Formula & Symmetry & Case & Method & Result & experiment \\
\hline
Na$_{3}$BrI$_{2}$ & P1 & ordering with P1 symmetry, 50% of pairs unlike & MACE-MPA-0 (machine-learned potential) & Hill-averaged shear modulus G$_{H}$ 1.22 GPa; Hill-averaged Young's modulus 3.53 GPa; maximum zone-centre phonon frequency ω$_{max}$ of the modelled cell 171.5 cm⁻¹; total energy with respect to the Imm2-ordered phase 1.670 meV/atom; Poisson's ratio (Hill) 0.453; polycrystalline longitudinal elastic wave velocity v$_{l}$ 2.320 km/s & - \\
Sc-Rh-Ni-Zn compound Sc$_{4}$RhNi$_{2}$Zn & R-3m & - & SevenNet-0 (machine-learned potential) & Hill-averaged shear modulus G$_{H}$ 17.52 GPa; Hill-averaged Young's modulus 49.51 GPa; elastic stiffness c11 121.1 GPa; elastic stiffness c12 86.91 GPa; elastic stiffness c13 80.64 GPa; elastic stiffness c33 117.2 GPa & - \\
Pd-Cu-Ag compound Pd$_{5}$CuAg$_{4}$ & P4/mmm & - & PET-OMat-S (machine-learned potential) & Hill-averaged shear modulus G$_{H}$ 36.49 GPa; Hill-averaged Young's modulus 99.81 GPa; elastic stiffness c11 177.4 GPa; elastic stiffness c12 79.22 GPa; elastic stiffness c13 117.9 GPa; elastic stiffness c33 146.6 GPa & - \\
B1 AgCl & - & - & SevenNet-0 (machine-learned potential) & Hill-averaged shear modulus G$_{H}$ 2.28 GPa; Hill-averaged Young's modulus 6.72 GPa; elastic stiffness c11 41.79 GPa; elastic stiffness c12 38.47 GPa; elastic stiffness c44 2.83 GPa; Poisson's ratio (Hill) 0.472 & shear modulus 7.94 GPa (rock salt, 295 K, Hill average of single-crystal elastic constants, ultrasonic pulse), Young's modulus 20 GPa, C11 60.1 GPa (single crystal, 293 K, ultrasonic), C12 36.11 GPa (NaCl type, single crystal, 300 K), C44 6.25 GPa (single crystal, 293 K, ultrasonic), Poisson's ratio 0.4 (face centered cubic) \\
Hf-Cu-Ga compound Hf$_{6}$CuGa$_{2}$ & P-62m & - & PET-OMat-S (machine-learned potential) & Hill-averaged shear modulus G$_{H}$ 37.95 GPa; Hill-averaged Young's modulus 102.8 GPa; elastic stiffness c11 179.3 GPa; elastic stiffness c12 63.80 GPa; elastic stiffness c13 112.6 GPa; elastic stiffness c33 122.3 GPa & - \\
SrB$_{2}$O$_{3}$F$_{2}$ & P31m & - & SevenNet-0 (machine-learned potential) & Hill-averaged shear modulus G$_{H}$ 50.26 GPa; Hill-averaged Young's modulus 121.7 GPa; elastic stiffness c11 208.0 GPa; elastic stiffness c12 60.32 GPa; elastic stiffness c13 18.31 GPa; elastic stiffness c33 90.05 GPa & - \\
Ni3AgCu2Al2 & Pmmm & - & MACE-MPA-0 (machine-learned potential) & Hill-averaged shear modulus G$_{H}$ 62.59 GPa; Hill-averaged Young's modulus 164.9 GPa; Poisson's ratio (Hill) 0.317; polycrystalline longitudinal elastic wave velocity v$_{l}$ 5.516 km/s; polycrystalline shear wave velocity 2.853 km/s; Debye temperature from elastic constants 409.1 K & - \\
SrGeS$_{3}$ & Pm-3m & - & MACE-MPA-0 (machine-learned potential) & Hill-averaged shear modulus G$_{H}$ 23.43 GPa; Hill-averaged Young's modulus 61.69 GPa; elastic stiffness c11 111.6 GPa; elastic stiffness c12 28.19 GPa; elastic stiffness c44 15.60 GPa; Poisson's ratio (Hill) 0.316 & - \\
rock-salt MgO & - & - & LDA+U & Hill-averaged shear modulus G$_{H}$ 136.1 GPa; Hill-averaged Young's modulus 324.4 GPa; elastic stiffness c11 333.5 GPa; elastic stiffness c12 96.74 GPa; elastic stiffness c44 149.3 GPa & shear modulus 130 GPa (rock salt, 293 K), Young's modulus 320 GPa (cubic), C11 286 GPa (single crystal, 293 K, ultrasonic), C12 92 GPa (cubic, single crystal, 298 K), C44 155.8 GPa (cubic, single crystal, 298 K) \\
Ga$_{7}$P$_{6}$Sb & R3m & - & PET-OMat-S (machine-learned potential) & Hill-averaged shear modulus G$_{H}$ 40.74 GPa; Hill-averaged Young's modulus 101.8 GPa; elastic stiffness c11 126.9 GPa; elastic stiffness c12 38.03 GPa; elastic stiffness c13 35.28 GPa; elastic stiffness c33 140.1 GPa & - \\
BeHg3STe3 & Amm2 & - & r²SCAN & Hill-averaged shear modulus G$_{H}$ 17.64 GPa; Hill-averaged Young's modulus 47.11 GPa; Poisson's ratio (Hill) 0.336; polycrystalline longitudinal elastic wave velocity v$_{l}$ 3.147 km/s; polycrystalline shear wave velocity 1.566 km/s; Debye temperature from elastic constants 169.1 K & - \\
Fe-Co-Ni compound FeCoNi$_{5}$ & Imm2 & - & EAM (force field) & Hill-averaged shear modulus G$_{H}$ 73.04 GPa; Hill-averaged Young's modulus 191.6 GPa; Poisson's ratio (Hill) 0.312; polycrystalline longitudinal elastic wave velocity v$_{l}$ 5.513 km/s; polycrystalline shear wave velocity 2.883 km/s; Debye temperature from elastic constants 431.5 K & - \\